## MgTaNi2 (No. 123)
OFR2 results
cell volume per atom: 14.6 A^3/atom

## ordered ZnS0.5Se0.5 (No. 122)
BLYP results
cell volume per atom: 22.7 A^3/atom